Calculated properties

Sc₄B₃Bi (space group P-6m2)
functional: r²SCAN
volume per atom: 16.6 Å3/atom